According to r2SCAN+U, La2 O6 Ti1 V1 [#14] has an energy above hull of 0.0 meV/atom and a density of 6.32 g/cm³.